DFT results

Pd1 Pt3 S8 (R3̄m) by PBEsol+DMFT -> largest lasting moment of a d shell in the paramagnet 0.012 μB, largest instantaneous moment of a d shell 1.008 μB
A15 V₃Ir, gold-for-iridium substitution, substituted fraction x = 1/8 by r2SCAN meta-GGA -> substitution energy 1.91 eV